the KAuTe(11-24) surface in P6₃/mmc was studied in r²SCAN, where its surface formation energy equals 0.24 J m⁻².
Within HSE06, RbLiCeO₃ in Cmcm is found to have a calculated electronic band gap of 4.25 eV.
V3AsTe3 in P63/m (no spin) was studied in r²SCAN, where its average volume per atom equals 21.9 A^3/atom.
Within r²SCAN, Au₅InSi in P4/mmm is found to have an average volume per atom of 18.1 A^3/atom.
Within r2SCAN+rVV10, Hf₂RuOs in Fm-3m is found to have a shear modulus of 123 GPa and a Young's modulus of 312 GPa.
the Sc₄AgCd₃(103) surface in P4/mmm was studied in r²SCAN, where its surface formation energy equals 1.32 J m⁻².
Within r²SCAN, the Sr₃NiPtO₆(11-20) surface in R-3c is found to have an ionization energy of 2.81 eV.
Within r2SCAN+rVV10, PdPS in Pbcn is found to have a bulk modulus K of 71 GPa.
Within r²SCAN, EuIr₄In₂Ge₄ in I-42m is found to have a volumetric mass density of 11.40 g/cc, an energy above the convex hull of competing phases of -43 meV per atom and a cohesive energy of the solid of 5.20 eV atom⁻¹.
Ta₄Ni₂N in Fd-3m was studied in r²SCAN, where its total magnetic moment per atom equals 0.00 μ_B/atom.
Within HSE06, Ag₃BiO₃ in I4₁ is found to have a calculated lowest direct bandgap of 2.66 eV and a calculated band-gap energy (incl. SOC) of 2.54 eV.
Within r²SCAN, the ordered Hg₀.₅Zn₀.₅GeAs₂(100) surface in I-4 is found to have a surface formation energy of 0.61 J m⁻².